Calculated properties

| formula | space group | case | theory | result |
|---|---|---|---|---|
| Mg4ZrTiFe2Rh8 | I4/mmm, No. 139 | - | PET-OMat-S (machine-learned potential) | incompressibility 153 GPa |
| RuCoAg2Al6 | P3m1, No. 156 | under biaxial strain of -2.4% in the (10-10) plane | HSEsol+SOC | V/N 15.0 Å^3/atom |
| CrVAl | I4mm, No. 107 | - | r2SCAN | E_f -0.13 eV per atom |
| Cd3AlGa2Bi3Te3 | Cm, No. 8 | Cm atomic arrangement with 56% mixed pairs | PBEsol | E_f -0.14 eV per atom |
| CsYbBr3 | Pm-3m, No. 221 | - | HSE06+BSE | 589 nm refractive index with excitonic contributions included 1.943 |
| T′-La2CuO4 | I4/mmm | +1.6% biaxial strain in the (100) plane, other dimensions held | MS0 | computed E_g 0.00 eV |
| Ag2AlGaS2Te2 | C2 | - | GW (G0W0@HSE06) | computed E_g 2.13 eV |
| Mo2NiPt | Pmm2, No. 25 | under an applied pressure of 2 GPa | SOGGA11 | N(E) within ~0.2 eV of E_F 0.839 states/eV per atom; average band velocity magnitude at E_F 3.244 10⁵ m/s |
| Ca3FeN3 | Cmcm | - | PET-OMat-S (machine-learned potential) | incompressibility 83 GPa |
| C5H12O4 | I-4 | - | MS-B86bl | effective mass of electrons 0.83 mₑ |
| BaAl2O4 | P6322, No. 182 | under biaxial strain of -2.4% in the (0001) plane | r2SCAN | effective mass of electrons 0.46 mₑ |
| MoPtGa | Cmmm, No. 65 | in the unit cell of MoPtAl | HSE06 | N(E) within ~0.2 eV of E_F 0.259 states/eV per atom |